| Formula | Space group | Case | Functional | Remark | Result |
|---|---|---|---|---|---|
| the gas-phase dissociative ionization e⁻ + SiClBr2I → SiClBr2 + I⁺ + 2 e⁻ | - | - | B2GP-PLYP-D3(BJ)//ωB97X-D3(BJ) | not checked against measurements | Eth (thermochemical, 0 K) 13.26 eV |
| the reaction Ti(CH3CH(CH3)O)3(NH3)* → Ti(CH3CH(CH3)O)3* + NH3* on N/Ti-terminated TiN(100) | - | - | RPBE//rev-vdW-DF2 | the saddle is mainly another motion than the bond's breaking | activation energy from the adsorbed reactant 0.20 eV |
| clean AlN(10-10) | - | reaction Mg (adatom) + Al (top layer) → Mg (top layer) + Al (adatom) (an adatom's exchange into the top layer), 1.23 nm² cell | RPBE//r²SCAN+rVV10 | not checked against measurements | activation energy from an intermediate 1.55 eV; backward reaction barrier 1.14 eV |
| W(110) with a (2×1) array of threefold-coordinated O adatoms at a coverage of 0.5 ML | - | reaction H2 → H* + H* (with one H going to the surface's O), lateral cell area 1.13 nm², under 10 Pa of gas | transition-state theory on rev-vdW-DF2//r²SCAN+rVV10 | r2SCAN+rVV10 missed its lab check on barriers; a lower path may exist; with estimated vibrations | log10 of the rate constant from the adsorbed state in s⁻¹ at 250 °C 2.0 |
| rutile TiO2 with 1 Ge for Ti in 8 formula units | - | (110) film at +2% biaxial strain, space group C2/m | r²SCAN+rVV10 | not checked against measurements; for one orientation of the dopants | average Ti–ligand bond length 1.958 Å; shortest bond distance involving titanium 1.840 Å; effective coordination number (ECoN) of Ti 5.7; maximum Ti displacement from the ideal position 0.18 Å; average Ge–ligand bond length 1.920 Å; shortest bond distance involving germanium 1.896 Å |
| the reaction MoOI* → MoI* + O* on Mo(321) | - | - | RPBE//rev-vdW-DF2 | this method puts whole depositions too far uphill | ΔrE for separately adsorbed species 0.01 eV |
| polar orthorhombic (Pca21) Hf0.5Zr0.5O2 | - | (011) film at +3% biaxial strain, one quasi-random Hf16Zr16O64 cell | LDA | not checked against measurements | theoretical band gap 3.97 eV |
| NH2 adlayer on the Ni-terminated δ-Ni2Si(100) surface (lattice parameters b < a < c) | - | lateral cell area: 1.05 nm² | r²SCAN+rVV10//rev-vdW-DF2 | not checked against measurements; the surface itself rearranges; may be far too high, as forms that rebuild the surface were set aside | E_form per adsorbate (mean, 13.4 nm⁻², reference states NH3(g), H2(g)) -0.03 eV |
| wurtzite ZnO containing 8.33 at.% beryllium relative to total cations | - | (0001)-oriented film at 0% biaxial strain, single Zn44Be4O48 special quasirandom structure, monodomain | PBEsol | the same calculation in r2SCAN+rVV10 missed its lab check | effective d33 of a film clamped by its substrate, along the film normal 5.29 pm/V |
| bare Ru(0001) | - | reaction HBpin → B(pin)* + H* (HBpin = pinacolborane), 1.01 nm² cell | RPBE//r²SCAN+rVV10 | not checked against measurements | ΔEr for forming the adsorbed products from the non-interacting reactants -0.12 eV |
| ceria (CeO2) | Fm-3m, no. 225 | carbon in an interstitial position, μi = μi(pure element) for every species | r²SCAN with HSE06 band edges | a lower state may be missing; not checked against measurements | formation energy (EF = Eg/2) 1.15 eV; thermodynamically stable charge state at EF = E_VBM + Eg/2 4 e |
| OH-terminated amorphous SiO2 (4.1 OH nm⁻²) | - | reaction O-H* + HfCl4 → O-HfCl3* + HCl at a full inhibitor layer of bis(dimethylamino)dimethylsilane (bound by SiMe2(NMe2)2 + H* → SiC4H12N* + C2H7N; 2.1 per nm²), less one molecule per cell,, slab cell with a surface area of 1.45 nm² | optB88-vdW//r²SCAN+rVV10 | not checked against measurements; one patch of a glass that a learned potential made; the reference layer relaxed to a lower form; the slab has a lower form | ΔEr for non-interacting reactants going to non-interacting products -0.58 eV |